TlAg7Bi8F32 in P4/mmm | r²SCAN0 | net magnetic moment μ 0.0 Bohr magnetons per atom
mercury molybdenum telluride (Hg3MoTe2) in #187 | r2SCAN meta-GGA | net magnetic moment μ 0.0 Bohr magnetons per atom
InGe3O3N3 in #162 | HSE06 hybrid DFT | net magnetic moment μ 0.0 Bohr magnetons per atom
ordered Mg0.4Cd0.2Zn0.4Se in #44 | r²SCAN+rVV10 | net magnetic moment μ 0.0 Bohr magnetons per atom
BaZn(PO4)F in #14 | r2SCAN meta-GGA | net magnetic moment μ 0.0 Bohr magnetons per atom
Mn11Pt29 intermetallic in #166 | r2SCAN meta-GGA | net magnetic moment μ 0.8 Bohr magnetons per atom
NaZr2CH2 in P-3m1 | r²SCAN+rVV10 | net magnetic moment μ 0.0 Bohr magnetons per atom
Cs2SrTaO4F in #129 | r2SCAN meta-GGA | net magnetic moment μ 0.0 Bohr magnetons per atom
KThCuPo3 in #63 | r²SCAN+rVV10 | net magnetic moment μ 0.0 Bohr magnetons per atom
Rb4TiSiAs4 in #23 | r²SCAN+rVV10 | net magnetic moment μ 0.0 Bohr magnetons per atom
Mg8InBi6 intermetallic in #148 | r²SCAN+rVV10 | net magnetic moment μ 0.0 Bohr magnetons per atom
Rh6In3BiS4 in P2/m | HSE06 hybrid DFT | net magnetic moment μ 0.0 Bohr magnetons per atom
Li2Ag4Be3Ge3S12 in #7 | HSE06 hybrid DFT | net magnetic moment μ 0.0 Bohr magnetons per atom
Nb4WCN4 in #5 | r2SCAN meta-GGA | net magnetic moment μ 0.0 Bohr magnetons per atom
HgZn2 intermetallic in #164 | r2SCAN meta-GGA | net magnetic moment μ 0.0 Bohr magnetons per atom
Sr9In2As6Te3 in C2/m | r²SCAN+rVV10 | net magnetic moment μ 0.0 Bohr magnetons per atom